Computed values

Compound & Space group & Theory & Formation energy [eV per atom] \\
\hline
AgIn$_{2}$AsTe$_{2}$ & I$\bar{4}$m2, #119 & r2SCAN+rVV10 & -0.33 \\
Ge$_{3}$Se$_{4}$ & P2$_{1}$/c & optB86b-vdW & -0.20 \\